With HISS, we obtain for the (110) surface of Ni3Bi2Te2 (C2/m) (11.3 Å film) an electronic density of states near the Fermi level (within about 0.2 eV) of 0.360 states/eV per atom.
Calculations on intermetallic Sc3Pd2Zn (P4/mmm) with DFT-r2SCAN yield an electronic density of states near the Fermi level (within about 0.2 eV) of 0.591 states/eV per atom.
Calculations on Heusler TiPd2In(110) surface (t_film = 4.5 Å) with optB88-vdW yield an electronic density of states near the Fermi level (within about 0.2 eV) of 1.123 states/eV per atom.
Calculations on a (101) film of Au2SiTe4 (about 10 Å thick (on the ordered crystal's own axes)) with DFT-PBEsol yield an electronic density of states near the Fermi level (within about 0.2 eV) of 0.627 states/eV per atom.
With DFT-r2SCAN, we obtain for a (10-10)-oriented film of intermetallic Mg3La3PdIn2 (approximately 13 Å thick, indexed in the ordered unit cell, with Sn on the outermost In sites) an electronic density of states near the Fermi level (within about 0.2 eV) of 0.853 states/eV per atom.
With HISS, we obtain for the (001) facet of scandium zirconium germanide ScZrGe (P4/nmm) (t_film = 7.5 Å) an electronic density of states near the Fermi level (within about 0.2 eV) of 0.262 states/eV per atom.
With DFT-PBEsol, we obtain for intermetallic Pd4Au3 (Immm) an electronic density of states near the Fermi level (within about 0.2 eV) of 1.145 states/eV per atom.
Calculations on RhTeS2(11-20) surface (R-3m) (t_film = 10.6 Å) with BEEF-vdW yield an electronic density of states near the Fermi level (within about 0.2 eV) of 0.428 states/eV per atom.
Calculations on the (110) facet of titanium iridium cobalt silicide TiIrCoSi (F-43m) (t_film = 8.3 Å) with DFT (LDA) (remark: not the ground state) yield an electronic density of states near the Fermi level (within about 0.2 eV) of 0.738 states/eV per atom, a spin polarization near E_F of -0.57 % and a largest local magnetic moment (spin contribution) of 0.531 μB.
Calculations on intermetallic CoSn4(100) surface (P4/nbm) (t_film = 6.2 Å) with DFT-r2SCAN yield an electronic density of states near the Fermi level (within about 0.2 eV) of 0.238 states/eV per atom, a spin polarization near E_F of 7.73 % and a largest local magnetic moment (spin contribution) of 1.065 μB.
Calculations on ordered In0.6Ga0.4P0.2Sb0.8 (Imm2) with DFT-PBEsol yield an electronic density of states near the Fermi level (within about 0.2 eV) of 0.041 states/eV per atom, an isotropic shear modulus μ (Hill approximation) of 25.06 GPa, a Young's modulus (Voigt–Reuss–Hill average) of 64.35 GPa, a polycrystalline Poisson's ratio ν (Hill average) of 0.284, a Vickers hardness (empirical model) of 3.784 GPa and a longitudinal acoustic velocity (polycrystalline average) of 3.882 km/s.
With DFT-HSE06, we obtain for the (11-20) facet of platinum palladium germanide PtPd2Ge4 (R-3m) (t_film = 3.9 Å) an electronic density of states near the Fermi level (within about 0.2 eV) of 0.437 states/eV per atom.